Simulation summary

a free-standing (-111) film of 6 cation layers cut from monoclinic (P21/c) HfO2 (bare, doped with 1 Y for Hf and 1 interstitial H per 44 Å² cell, dopants in the second cation layer) was studied in r2SCAN on r2SCAN+rVV10 geometries (remark: the same calculation in r2SCAN+rVV10 missed its lab check), where its energy of segregation from the film centre (negative if exothermic) equals 0.030 eV per Y.
a slab model of the tetragonal Hf0.5Zr0.5O2 (101) surface (P42/nmc, free-standing, 6 cation layers) (indexed on a 3.6 × 3.6 × 5.2 Å cell, Hf and Zr in alternate planes, bare, doped with 2 Y for Hf and 1 O vacancy per 45 Å² cell, dopants in the outermost cation layer) was studied in one-shot HSE06 on r2SCAN+rVV10 orbitals and geometries (remark: the same calculation in r2SCAN+rVV10 missed its lab check; the doped film is only metastable; the doped film is only metastable with the dopants in the middle), where its energy of segregation from the film centre (negative if exothermic) equals -0.640 eV per Y.